First-principles data

## NiAs-type MnSb (P63/mmc), no spin
DFT (PBEsol) results
density of states within about 0.4 eV of the Fermi level: 1.155 states/eV per atom

## CaIrO3-type Ga2O3
DFT (PBEsol) results
formation energy: -1.7 eV per atom
observed: Ga2O3 (C2/m): formation enthalpy -1079 kJ/mol

## monoclinic Ge4 Ni2 Pd1 Pt1 (Pm)
PET-OMat-S (machine-learned potential) results
lowest optical phonon at the zone centre (negative if imaginary): 70.77 cm⁻¹

## FeMoPSb (P3m1)
MACE-MPA-0 (machine-learned potential) results
lowest optical phonon at the zone centre (negative if imaginary): 115.5 cm⁻¹